{"formula": "Ag2Bi2ZrO4Se2", "sg": "I4/mmm, No. 139", "xc": "SCAN0", "computed minimum vertical band gap [eV]": 2.847}
{"formula": "Pb6SnSSe6", "sg": "R3m, No. 160", "xc": "r2SCAN meta-GGA", "remark": "doubtful", "reciprocal of the direction-averaged inverse hole effective mass [m_0]": 0.138}
{"formula": "Sr2CaAsPO8", "sg": "R3m, No. 160", "xc": "HSE06 hybrid DFT", "computed minimum vertical band gap [eV]": 6.532, "median of the energy distribution of optical transitions [eV]": 12.92}
{"formula": "ULa2O6", "sg": "P-3m1, No. 164", "xc": "r2SCAN meta-GGA", "reciprocal of the direction-averaged inverse hole effective mass [m_0]": 1.761}
{"formula": "Cr2TaZrC4", "sg": "P2/m, No. 10", "xc": "PBEsol+DMFT", "remark": "not the ground state", "largest long-lived d-shell local moment in the paramagnetic state [Bohr magnetons]": 1.544, "largest instantaneous d-shell moment m_inst [Bohr magnetons]": 2.378, "ratio of the quasiparticle effective mass to the band mass": 2.975}
{"formula": "InAlBi2", "sg": "Pmn21", "xc": "DFT (PBEsol)", "total energy with respect to the I-42d-ordered phase [meV/atom]": 3.807}
{"formula": "SrO4", "sg": "C2/c, No. 15", "case": "applied [100]–[010] shear of +2.4%", "xc": "DFT (PBEsol)", "R at 589 nm [%]": 81.38, "real refractive index (589 nm)": 0.060, "imaginary part of the refractive index at 589 nm": 0.411, "real refractive index (193 nm)": 1.690, "imaginary part of the refractive index at 193 nm": 0.361}
{"formula": "SnAsO4", "sg": "I-4m2", "xc": "r2SCAN meta-GGA", "volume per atom [A^3/atom]": 12.8}
{"formula": "RuGe2", "sg": "C2/m, No. 12", "xc": "DFT-LDA", "electronic DOS in a window of about ±0.2 eV centered on the Fermi energy [states/eV per atom]": 0.239}
{"formula": "CaSiBr6", "sg": "R-3, No. 148", "xc": "HSE06 hybrid DFT", "formation energy [eV/atom]": -1.20}
{"formula": "MnFe2PtNi4", "sg": "P4/mmm", "xc": "MACE-MPA-0 (machine-learned potential)", "lowest optical-branch frequency at the BZ center (negative for an imaginary mode) [cm-1]": 119.0}
{"formula": "BiAgSeTe", "sg": "R-3m", "xc": "MACE-MPA-0+D3(BJ) (machine-learned potential)", "volume per atom [A^3/atom]": 28.2}